Computed values

a-InGaZnO<sub>4</sub> (cooling rate 3 K/ps), Ga atom (bonded to 5 O; to 6 O without the defect; 2.21 Å from the defect) at an O vacancy holding one H (charge +1; as H on metal; the missing O was bonded to 2 In, 1 Ga and 1 Zn; nearest metals In at 2.1 Å, Zn at 2.2 Å, Ga at 2.2 Å, In at 2.8 Å and Ga at 3.3 Å) by r2SCAN (remark: such values missed their lab check; a learned potential made the glass; includes a lasting rearrangement of the glass) => NQCC C_Q for Ga-71 -13.6 MHz, electric field gradient asymmetry parameter 0.81